Computed values

HfSnO4 [I41/amd] by PBEsol → calculated energy gap 2.49 eV
ZrS2IBr [P-1] by rev-vdW-DF2 → CBM effective mass 2.03 m_e